Calculated properties

r²SCAN predicts that Ti5Au2Al (I4/mmm) has a resistivity times mean free path along worst axis of 43.3 ×10⁻¹⁶ Ω m². r²SCAN gives InPt4Tb (F-43m) an interband ε2 (0.5 eV) of 82, an interband ε2 (0.75 eV) of 37, an interband ε2 (1 eV) of 29, an interband ε2 (1.25 eV) of 27, an interband ε2 (1.5 eV) of 29 and an interband ε2 (2 eV) of 27.